Simulation summary

Calculations on an In atom (bonded to 5 O; 3.13 Å from the defect) at interstitial H (charge -1; as H on metal; nearest metals Zn at 1.6 Å, Zn at 1.7 Å, In at 3.0 Å, Zn at 3.0 Å and In at 3.1 Å) in amorphous In-Zn oxide (In:Zn = 1:3) with r²SCAN (remark: such values missed their lab check, which had only other elements; a learned potential made the glass; the structure isn't a minimum in HSE06; usually not the lowest form at this charge) yield a quadrupole coupling C_Q of ¹¹⁵In of -177 MHz and a field-gradient asymmetry η of 0.81.

With HSE06 on r²SCAN geometries, we obtain for an O atom (bonded to 3 Ga; 3.39 Å from the defect) at interstitial H (charge +1; as a hydroxyl; nearest metals Ga at 2.4 Å, Ga at 2.5 Å, In at 3.0 Å, Ga at 3.2 Å and Ga at 3.3 Å) in amorphous InGaO_x (In/Ga = 1/2) (remark: such values missed their lab check; a learned potential made the glass; includes a lasting rearrangement of the glass) a quadrupole coupling C_Q of ¹⁷O of 4.88 MHz.

Calculations on W on Mg's site in MgZnO2 [Pmc21] (an ordered alloy, with the pure elements as reservoirs) with r²SCAN with HSE06 band edges (remark: not checked against measurements) yield a formation energy with Fermi level in mid gap of 3.31 eV and a most stable charge with Fermi level in mid gap of 2 e.

With PBEsol on HSE06 geometries, we obtain for Si_Ge–N_O in rutile GeO₂ [P4₂/mnm, tetragonal] (charge 0, spin 1/2, about C2v symmetry, nucleus: Ge with 6 O at 1.88 to 1.93 Å, 4.41 Å from the atom with the most spin) a quadrupole coupling eQVzz/h of ⁷³Ge of 15.7 MHz and a net spin on the atom (in its Voronoi cell) of -0.001 electrons.

With PBEsol on HSE06 geometries, we obtain for Mg on Al's site next to a vacancy of Al in theta-Al2O3 [C2/m] (charge -1, spin 3/2, on the Al site with 4 O at a mean 1.77 Å and the Al site with 6 O at a mean 1.93 Å, about Cs symmetry, nucleus: Al with 6 O at 1.82 to 1.95 Å, 4.78 Å from the atom with the most spin, mean of 2 alike) (remark: the ground state is unsure; the isotropic part lacks core polarization) an isotropic ²⁷Al hyperfine coupling a of -7.72 MHz and an axial ²⁷Al hyperfine coupling b (A∥ = a + 2b) of 0.34 MHz.

Calculations on a vacuum-separated ZrO₂ (101) slab containing 8 cation planes and constructed from the non-centrosymmetric orthorhombic structure (space group Pca2_1) (c-axis polarization, 1 H₂O added to each side of the slab, in-plane cell area 37 Å²) with PBEsol on r²SCAN+rVV10 geometries (remark: the same calculation in r2SCAN+rVV10 missed its lab check; includes the effect of the field from its faces' net charge; the bare film is only metastable; it may have no barrier to the lower form; only metastable) yield an energy change from the bare film (per H2O taken up, negative if favorable) of -1.998 eV.

Calculations on the aqueous cleavage of the In-O bond of In(OH)2(H2O)-OGa(OH)2(H2O) (a cluster model of an oxide of In, Ga, Zn or Sn, such as IGZO or ITO) by H2O2 (keeping its O-O bond) (3 extra explicit H2O, [etchant] = 1 M, incoming ligand coordinates to the metal first) with ωB97M-V/SMD//B3LYP-D4 (remark: this method missed its lab check; the change with temperature is unreliable; the metal has fewer neighbors than in many solids, so may react far more easily than its film; the metal may hold too few waters; ωB97M-V's barriers on metals are below measured ones; forms with a further bridge, which can be much lower, were left out) yield a Gibbs energy barrier at 80 °C (largest rise from the reactants or any minimum reached first) of 38.8 kJ/mol and a log10 of the Eyring rate per bond in s⁻¹ (80 °C, 1 mol/L of etchant) of 7.1.

Calculations on a single Ag adatom on monolayer MoSe2 with rev-vdW-DF2 (remark: the same calculation in r2SCAN+rVV10 missed its lab check on barriers) yield a hopping diffusion barrier in the easiest direction of 0.066 eV.

Calculations on the transition state of the gas-phase protolysis SiCl(CH3)2(N(CH3)2) + HCl → SiCl2(CH3)(N(CH3)2) + CH4 (singlet path) with ωB97X-D3(BJ) yield a H-C distance (forming bond) of 1.22 Å and a H-C Mayer bond order (forming bond) of 0.56.

With r²SCAN+rVV10, we obtain for the etch step (*Ge)GeHCl2 + HCl(g) → *GeH + GeHCl3(g) (HCl breaking the last Ge-Ge back bond) on slab of Ge(111) whose top-layer atoms are each capped with one H (supercell cross-section 1.25 nm²) (remark: its k-points omit Γ, so the gap may be too wide) a lowest unoccupied level of the slab (after the step, with any gaseous product gone, relative to vacuum) of -3.20 eV.

Calculations on CCCHCC_ad on the CoAl(110) facet terminated by both Al and Co in the presence of 14.3 preadsorbed aluminum atoms per nm² (cell cross-section 0.91 nm^2) with rev-vdW-DF2 (remark: the surface itself rearranges) yield a net Bader charge on the adsorbate of -3.81 e, a work function change on adsorption of 0.27 eV and a highest harmonic wavenumber of the adsorbate of 3102 cm-1.

Calculations on the recoil ejection of SiI from the surface of Si(111):H (1 H per top Si) after H → I exchange at 2.6 sites/nm² (recoil group: whole SiI, direction: outward normal, Si-Si bonds to surface: 3, depth of group's Si below highest atom: 2.48 Å, cell: 1.15 nm², temperature: 0 K) with r²SCAN molecular dynamics (remark: not checked against measurements) yield an outward kinetic energy left to the Si once it has escaped (estimated after a recoil of 29.13 eV) of 0.12 eV and an outward kinetic energy left to the SiI once it has escaped (estimated after a recoil of 34.33 eV) of 24.54 eV.

With r²SCAN+rVV10, we obtain for a shorted capacitor of polar (Pca21) Hf0.5Zr0.5O2 (001) between Mo(110) electrodes (8 cation planes thick, ordered alloy, bcc Mo strained to fit the film, single domain, polarization counted from cubic fluorite, with Sn in place of all the outermost cations at its top interface, polarized away from the top interface) (remark: not checked against measurements; an interface reacted) an out-of-plane polarization in the film's middle as a share of the bulk's of 81 %.

Calculations on an O atom (neighbours In at 2.04 Å (which has 5 O), In at 2.15 Å (6 O), In at 2.31 Å (6 O)) in amorphous InGaO_x (In/Ga = 2/1) (non-defective cell, melt-quench realization 3) with r²SCAN (remark: not checked against measurements; a learned potential made the glass) yield an initial-state O 1s binding-energy shift (relative to its element's mean in the defect-free film) of -0.37 eV.

Calculations on a Ga atom (with a share of the trapped electrons; neighbours O at 1.84, 1.93 and 2.10 Å; nearest metal Ga at 2.49 Å; 1.67 Å from the defect) at an O vacancy (charge 0; the missing O was bonded to 3 Ga; nearest metals Ga at 1.2 Å, Ga at 1.7 Å, Ga at 2.6 Å, Ga at 3.1 Å and Ga at 3.1 Å) in amorphous Ga-Zn oxide (Ga:Zn = 5:1) with LAK ΔSCF on r²SCAN geometries (remark: not checked against measurements; a learned potential made the glass; includes a lasting rearrangement of the glass) yield a core-level Ga 2p binding-energy shift (relative to its element's mean in the defect-free film) of -0.21 eV.

Calculations on layered hexagonal (held flat) AlN with Zn on 25% of the cation sites and Sn on 25% of the cation sites (stress-free, one quasi-random Al24Zn12Sn12N48 cell) with r²SCAN (remark: not checked against measurements) yield an energy relative to the wurtzite phase of 302.3 meV per formula unit.

With HSE06 on r²SCAN geometries, we obtain for an O atom (bonded to 2 Ga and 1 Zn; 4.00 Å from the defect) at interstitial H (charge -1; as a hydroxyl; nearest metals Zn at 2.4 Å, Zn at 2.5 Å, Ga at 2.6 Å, Zn at 2.7 Å and Ga at 2.9 Å) in amorphous GaZnO_x (Ga/Zn = 1/1) (remark: such values missed their lab check; a learned potential made the glass; metals trap two of the electrons) a quadrupole coupling C_Q of ¹⁷O of 5.07 MHz.

With r²SCAN, we obtain for cobalt interstitial in amorphous GeS₂ (charge q = -1, E_F − E_VBM = E_g/2, mean of the per-cell minimum-energy sites) (remark: not checked against measurements; a learned potential made the glass; the guest binds to a flaw of the glass in some cells) a solution energy (against bulk Co) of -0.16 eV and a solution energy (against a free Co atom) of -4.78 eV.

With RPBE//rev-vdW-DF2, we obtain for Pt(PF₃)₂* → Pt(PF₃)* + PF₃* on Pt(111) (remark: the barrier may be far too high, as the top wasn't joined to the reactant; no saddle, as the path falls straight to the products) an energy of the proposed path's top above the adsorbed reactant of 0.54 eV.

With r²SCAN-D4/SMD//B3LYP-D4, we obtain for water-induced Si–Cl bond scission in the Si(SiH₃)₃–Cl cluster model of post-halogen-etch Si in aqueous media (1 extra explicit H2O, pure water, direct path, no adduct) (remark: this method missed its lab check) a Gibbs energy of the reactant complex relative to the separated reactants (25 °C) of 22.9 kJ/mol and a Gibbs energy of the product complex relative to the separated reactants (25 °C) of 26.0 kJ/mol.

Calculations on the second transition state in the aqueous cleavage of the Si-N bond of Si(SiH3)2(NH2)-NHSiH3 (a cluster model of silicon-rich nitride) by OH⁻ (3 further explicit waters, etchant at 1 mol/L, associative path; at this point: H transfer) with ωB97M-V/SMD//B3LYP-D4 yield a Si-N Wiberg bond order (bond to the leaving group) of 0.75, an intrinsic atomic orbital charge on the central Si of 1.15 e and an intrinsic atomic orbital charge on the leaving N of -1.16 e.

Calculations on perovskite (CaTiO₃)_8 containing 1 Ca-site Sr and 1 Ti-site Hf (one SQS realization, zero-stress geometry, s.g. P1, a ≤ b ≤ c in pseudocubic notation) with PBEsol (remark: not checked against measurements; the perovskite cell's tilts and polarity may come from its cation order) yield a mean bond angle at the anions that join octahedra of 153.9 degrees and a largest deviation of a cell angle from 90° of 1.0 degrees.

With PBEsol ΔSCF on r²SCAN+rVV10 geometries, we obtain for a surface W atom (bonded to H and 10 W, and to C of the adsorbate; level with the adsorbate-free surface's top heavy atom) beside intact adsorbed butanal on bare W(110) (coverage 0.88 per nm²) (remark: its lab check passed, but had no case like this) a core-level W 4f7/2 binding energy (from the Fermi level, calibrated to one measured line) of 31.23 eV and a core-level W 4f7/2 binding-energy shift (relative to the substrate's own line) of -0.17 eV.

Calculations on MgZnO₂ (space group 26, Pmc2₁) with an Nb concentration of 6.6×10²⁰ cm⁻³ on Zn sites (3.12% of them) (atomically ordered alloy, neutral dopants on a regular lattice, r2SCAN cell of the dopant-free crystal, SOC off) with r²SCAN (remark: not checked against measurements) yield a shift of the valence band edge on doping (aligned at the host's cores) of -0.014 eV, a spectral weight kept by the valence band edge of 92 %, a share of the valence band edge on Nb of 0.0 %, a spin splitting of the valence band edge (minority minus majority) of 0.001 eV, a shift of the conduction band edge on doping (aligned at the host's cores) of -0.016 eV and a spectral weight kept by the conduction band edge of 97 %.

Calculations on the surface step Ru(p-cymene)(1,3-chd)* → Ru(cyclo[C(C(CH₃)₂)CHCHC(CH₃)CHCH])(1,3-chd)* + H* on CO-precovered Ru(0001) (5.7 CO nm⁻²) (1.59 nm² cell, chd: 1,3-cyclohexadiene, cymene: p-cymene) with harmonic transition-state theory on rev-vdW-DF2 (remark: this method missed its lab check on clean surfaces' barriers; may be too fast, as any rise to the separated fragments isn't counted) yield a log10 of the forward rate constant in s⁻¹ (200 °C) of 9.9, a log10 of the forward rate constant in s⁻¹ (300 °C) of 10.5 and a log10 of the forward rate constant in s⁻¹ (400 °C) of 10.9.

With LDA, we obtain for Mg+Sn co-substituted GaN in the zinc blende structure (cation site fractions: Mg 12.5%, Sn 12.5%) (fully relaxed, single Ga₃₆Mg₆Sn₆N₄₈ SQS) (remark: not checked against measurements) an energy relative to the wurtzite phase of -4.6 meV per formula unit.

Calculations on gaseous Si(allyl)Cl3 (name: (allyl)trichlorosilane) with binary-encounter-Bethe (BEB) theory on G0W0 levels//ωB97X-D3(BJ) (remark: not checked against measurements) yield an electron-impact ionization rate coefficient (Maxwellian electrons, kT = 2 eV) of 3.6e-16 m³/s, an electron-impact ionization rate coefficient (Maxwellian electrons, kT = 3 eV) of 3.4e-15 m³/s, an electron-impact ionization rate coefficient (Maxwellian electrons, kT = 5 eV) of 2.5e-14 m³/s and an electron-impact ionization rate coefficient (Maxwellian electrons, kT = 10 eV) of 1.4e-13 m³/s.

Calculations on Inᵢ in MoP [P6̄m2, hexagonal] with RPBE on r²SCAN geometries (remark: not checked against measurements; it pushes an atom of P off its site) yield a solution energy (against bulk In) of 7.59 eV.

Experiment gives undoped HfN (Fm-3m) a band gap of 0 eV (a metal, no gap). Calculations on an isolated [111] wire in vacuum, 0.43 nm in diameter, of HfN [Fm3̄m, cubic] (Hf₅N₅ per period, 10 atoms in total) with PBEsol on rescaled r²SCAN geometries yield a theoretical band gap of 0.25 eV.

Calculations on an MFM capacitor at 0 V (ferroelectric: Pca21 Hf₀.₅Zr₀.₅O₂ (001), both electrodes: Si-terminated CoSi₂ (001)) (8 cation planes thick, ordered alloy, fluorite-type CoSi2 strained to fit the film, abrupt single-domain model, polarization counted from cubic fluorite, with 1/2 O added for each outermost cation at its top interface, polarized toward the top interface, at the interface that the polarization points away from) with r²SCAN+rVV10 (remark: not checked against measurements; the electrode is strained by up to 5.1%) yield a distance from the film's outermost cations to the electrode's first plane of 2.83 Å, a buckling of the electrode's first plane of 0.11 Å, a Bader charge of the nearer half of the electrode of 3.99 e/nm², a mean Bader charge of the film's outermost O of -1.50 e and a greatest height of the film's O beyond its outermost cations of 1.21 Å.

With r²SCAN, we obtain for V_Si–V_O in N₂OSi₂ [Cmc2₁, orthorhombic] (ground-state structure at each charge state q) (remark: not checked against measurements) a lowest principal value of the elastic dipole (positive if it expands the crystal) (charge -2, Fermi level at the valence band top) of 4.1 eV, a middle principal value of the elastic dipole (positive if it expands the crystal) (charge -2, Fermi level at the valence band top) of 11.5 eV and a highest principal value of the elastic dipole (positive if it expands the crystal) (charge -2, Fermi level at the valence band top) of 13.0 eV.

Calculations on the reaction Ir(MeCp)(chd)* → Ir(chd)* + (MeCp)* on Ir(211) precovered with 7.7 NH per nm² (1.82 nm² cell, chd: 1,3-cyclohexadiene) with rev-vdW-DF2 (remark: this method missed its lab check on clean surfaces' barriers; an adsorbate's ring lies on the surface, and has nearly left its metal; the barrier may be far too high, as the path may not begin at the reactant's lowest pose) yield an activation barrier from the adsorbed reactant of 0.66 eV.